r2SCAN meta-GGA predicts that Zn impurity at the fcc Rh Σ9 (221)[1-10] symmetric tilt GB (GB solute coverage = 1.15 atoms nm⁻²) (remark: this method missed its lab check) has a lowest segregation energy E_seg,min with respect to the most stable solute site in bulk Rh (negative if bound) of -0.10 eV.
DFT (PBEsol) predicts that diffusion of F along the coincidence interface between Rh(111) and N-terminated TiN(111) (near-coincidence 16:13 cell, rotated through 13.9°, TiN layer under -0.4% and -0.4% in-plane strain) (remark: the same calculation in r2SCAN missed its lab check; an idealized interface; metastable, as the host can rebuild around the defect; some host atoms leave their sites in the lowest form) has an E_seg relative to the most stable bulk Rh site (negative = bound) of -1.62 eV.